DFT results

amorphous HfO2 surface with an OH density of 6.7 nm⁻², HfCl4 adsorbed on a full inhibitor layer of FC6H4NH2 (bound by FC6H4NH2 + OH* → C6H5NF* + H2O; 3.3 per nm²), less one molecule per cell,, surface cell area 1.19 nm², p = 10 Pa | transition-state theory on optB88-vdW//r²SCAN+rVV10 (remark: not checked against measurements; one patch of a glass that a learned potential made; with estimated vibrations) | log10 of the equilibrium fractional coverage by the intact molecule at 250 °C, ignoring reactions: 0.0
bare TiN(100) slab, reaction [C6H5O3P]H* + Ru(EtCp)2 → [C6H5O3P]Ru(EtCp)* + EtCpH (Ru(EtCp)2 = bis(ethylcyclopentadienyl)ruthenium) at a full inhibitor layer of phenylphosphonic acid (bound by PhPO3H2 → PC6H6O3* + ½ H2; 4.5 per nm²), less one molecule per cell,, simulation cell cross-section 1.78 nm² | rev-vdW-DF2//r²SCAN+rVV10 (remark: not checked against measurements) | adsorbed-product state energy with respect to the isolated reactants: 2.24 eV | E(separated products) − E(separated reactants): 2.66 eV